SrFe2PAs (space group I4mm), Ga at the As position, on 1 of 5 sublattice sites by DFT-HSE06 => energy of substitution 1.41 eV
La5NS4 (11-20) (space group R-3m), film 7.9 angstroms in thickness by DFT-HSE06 => theoretical band gap 0.00 eV